Q: What does GGA-PBEsol give for MgCd2ZnHg2O6 [Cm]?
A: The energy of mixing ΔE_mix (reference states: MgCd2Zn3O6 and MgCd2Hg3O6, both in space group Cm) is 7.189 meV/atom.